DFT results

r2SCAN run on ordered Sc3In0.75Al0.25 (P4/mmm) finished: bulk modulus B = 66 GPa